DFT results

O3 adsorbed on GaN(10-10), with one F on each top Ga and one H on each top N, molecular adsorbate, areal density 1.01 nm⁻² | r2SCAN+rVV10 (remark: not checked against measurements) | adsorption energy, negative when adsorption is favourable -0.46 eV
adsorbed Al(CH3)3 on Mo(110) with preadsorbed I at 5.3 atoms/nm², in-plane cell area 1.12 nm² | RPBE//rev-vdW-DF2 (remark: the same calculation in rev-vdW-DF2 missed its lab check on clean surfaces) | surface binding energy of the adsorbate, Eb (negative if bound) 0.17 eV
(CH3)2NNH2 adsorbed on Ru(0001) precovered with 4.9 C2H5 per nm², 1.02 nm² cell | optB88-vdW//rev-vdW-DF2 (remark: the same calculation in rev-vdW-DF2 missed its lab check on clean surfaces; the layer has a lower arrangement that the search missed; the search may have missed a lower arrangement of the layer) | surface binding energy of the adsorbate, Eb (negative if bound) -1.00 eV | adsorption energy relative to that on the clean surface (positive = destabilized) 0.80 eV
TaCl5 on chlorinated monoclinic HfO2(-111) with 2.3 terminal and 6.9 bridging Cl per nm², molecular adsorbate, areal density 0.76 nm⁻² | ωB97M-V//r2SCAN+rVV10 (remark: not checked against measurements) | adsorption energy, negative when adsorption is favourable -0.80 eV
SiH4 adsorbate on Rh(211) predosed with 1.7 hfac per square nanometre, 1.78 nm² cell, hfac: hexafluoroacetylacetonate | optB88-vdW//rev-vdW-DF2 (remark: the same calculation in rev-vdW-DF2 missed its lab check on clean surfaces; an adsorbed state may be short-lived; only a state on top of the layer, and a chemisorbed one may have been missed; it may split as it lands; the layer has a lower arrangement that the search missed) | surface binding energy of the adsorbate, Eb (negative if bound) -0.39 eV
NO adsorbed on the clean β-Si3N4(0001) surface, molecular adsorbate, areal density 0.67 nm⁻² | rev-vdW-DF2//r2SCAN+rVV10 (remark: not checked against measurements; the surface is metastable, as it has a lower form) | adsorption energy, negative when adsorption is favourable -2.12 eV
CH3CH2OH on Ir(111) with 2.9 preadsorbed CH2CHCH2 per nm², in-plane cell area 1.03 nm² | rev-vdW-DF2 (remark: this method missed its lab check on clean surfaces) | surface binding energy of the adsorbate, Eb (negative if bound) -0.57 eV